{"formula": "PbZnF6", "sg": "R-3, no. 148", "case": "+3% uniaxial strain along [1-100], other dimensions held", "xc": "DFT-HSE06", "mean nearest-neighbour distance [Å]": 2.037, "shortest Pb–neighbor distance in the first coordination shell [Å]": 2.063, "longest Pb bond length in the first coordination shell [Å]": 2.066}
{"formula": "Fe8SbAs3", "sg": "I4mm, no. 107", "xc": "r²SCAN+rVV10", "density of states within about 0.4 eV of the Fermi energy [states/eV per atom]": 0.518, "spin polarization near the Fermi level [%]": -30.67, "largest local spin magnetic moment μ_spin [μ_B]": 3.026}
{"formula": "RbIF6", "sg": "R-3m, no. 166", "xc": "TM", "heat of formation [eV atom⁻¹]": -2.04}
{"formula": "Ru4RhAl5", "sg": "P4/m", "xc": "r²SCAN+SOC", "density of states within about 0.2 eV of the Fermi energy [states/eV per atom]": 0.657}